KAsTe2 in R3m was studied in PET-OMAD-S (machine-learned potential) (remark: without LO-TO splitting), where its highest phonon wavenumber at q = 0 (without LO–TO splitting) equals 178 cm⁻¹.
HgCd3Te4 in Pmm2, #25 was studied in GGA-PBEsol, where its calculated bandgap equals 0.25 eV. Experimentally, Cd0.75Hg0.25Te (alloy, F-43m) has an optical gap of 1.03 eV (film, electrodeposited, annealed at 300 C, optical absorption).